one-shot HSE06 on r2SCAN+rVV10 orbitals and geometries gives a freestanding (001)-oriented HfO2 thin film 6 cation layers thick, cut from the ferroelectric orthorhombic Pca2_1 phase (polar axis c, 1×2 cell, with 2 × (OH⁻ added on the positive face and H⁺ added on the negative face), doped with 1 Al for Hf and 1 interstitial H per 52 Å² cell, dopants in the middle layers) (remark: not checked against measurements) an energy of solution of aluminum from corundum and H2O, forming monoclinic HfO2 of 0.688 eV per Al.
PBEsol on r2SCAN+rVV10 geometries gives a T-phase (P42/nmc) ZrO2 (101) film with 6 layers of metal ions and vacuum on both sides (indexed on a 3.6 × 3.6 × 5.2 Å cell, bare, doped with 1 Al for Zr and 1 interstitial H per 45 Å² cell, dopants in the outermost cation layer) (remark: not checked against measurements) an energy of solution of aluminum from corundum and H2O, forming monoclinic ZrO2 of -0.266 eV per Al and a change in vacuum-level discontinuity on dopant incorporation (surface near the dopants minus remote surface) of -0.46 eV.